{"formula": "RbCa2Cl5", "sg": "Immm, No. 71", "case": "+3.6% [010]/[100] shear strain", "xc": "DFT (PBEsol)", "min. optical phonon freq. at Γ (imag. as negative) [1/cm]": 37.60}
{"formula": "LaAu5F8", "sg": "I-4m2, No. 119", "case": "at the lattice parameters of LaAg5F8", "xc": "DFT (r2SCAN)", "min. optical phonon freq. at Γ (imag. as negative) [1/cm]": -150.5}
{"formula": "ordered Mg0.5Zn0.5O", "sg": "P-4m2, No. 115", "xc": "DFT (PBEsol)", "min. optical phonon freq. at Γ (imag. as negative) [1/cm]": 181.2, "mean κ_lat (T = 300 K) [W m⁻¹ K⁻¹]": 40.69, "κL perpendicular to c at 300 K [W m⁻¹ K⁻¹]": 44.76, "c-axis lattice thermal conductivity at 300 K [W m⁻¹ K⁻¹]": 32.54, "κl,avg (300 K, no isotope scattering) [W m⁻¹ K⁻¹]": 44.28}
{"formula": "Y2C electride", "sg": "R-3m", "case": "+0.8% biaxial strain in the (0001) plane", "xc": "PET-OMAD-S (machine-learned potential)", "min. optical phonon freq. at Γ (imag. as negative) [1/cm]": 127.7}
{"formula": "Ta2WB4", "sg": "Immm, No. 71", "xc": "SevenNet-l3i5 (machine-learned potential)", "min. optical phonon freq. at Γ (imag. as negative) [1/cm]": 55.19}
{"formula": "La4SiSeS2", "sg": "P2/m", "xc": "DFT (PBEsol)", "min. optical phonon freq. at Γ (imag. as negative) [1/cm]": 83.70, "λe-ph": 0.268, "mean free path le of conduction electrons at 300 K [nm]": 8.464}
{"formula": "Hf3PtSe8", "sg": "P-3m1, No. 164", "case": "(0001) in-plane biaxial strain of +1.6%", "xc": "r2SCAN+D3(BJ)", "min. optical phonon freq. at Γ (imag. as negative) [1/cm]": 15.14}
{"formula": "Y4P3Sb", "sg": "Cmmm", "case": "on the lattice of Y4As3Sb", "xc": "hybrid DFT (HSE06)", "min. optical phonon freq. at Γ (imag. as negative) [1/cm]": 85.76}
{"formula": "GeCu2O4", "sg": "Fddd, No. 70", "xc": "DFT (r2SCAN)", "min. optical phonon freq. at Γ (imag. as negative) [1/cm]": 110.1}
{"formula": "full-Heusler CrCo2Al", "case": "(001) in-plane biaxial strain of -1%", "xc": "DFT (r2SCAN)", "min. optical phonon freq. at Γ (imag. as negative) [1/cm]": 245.0}
{"formula": "ScBrI2", "sg": "C2/m, No. 12", "xc": "MACE-MPA-0+D3(BJ) (machine-learned potential)", "min. optical phonon freq. at Γ (imag. as negative) [1/cm]": 31.42}
{"formula": "Sc4AsP2Te", "sg": "Cmmm", "xc": "HISS", "min. optical phonon freq. at Γ (imag. as negative) [1/cm]": 108.6}